First-principles data

At the transition-state theory on rev-vdW-DF2//r2SCAN+rVV10 (no better than guessing on published processes) level, the initial uptake of MoCl5 after the inhibitor (dimethylamino)trimethylsilane (100 Pa; a full layer wherever it stays) on bare Mo(110) versus 4H-SiC(0001), with one OH on each top Si atom (precursor at 10 Pa) (remark: this method missed its lab check on sticking probabilities; first steps on ideal surfaces, not a film's selectivity; this approach missed its lab check on selectivity; uptake on Mo(110) may be too high; uptake on hydroxylated SiC may be too high) shows a log₁₀ of the uptake-rate ratio of Mo(110) to hydroxylated SiC at 250 °C of 9.4, a log₁₀ of the uptake-rate ratio of Mo(110) to hydroxylated SiC at 400 °C of 8.7 and a log₁₀ of the uptake-rate ratio of Mo(110) to hydroxylated SiC at 550 °C of 8.2.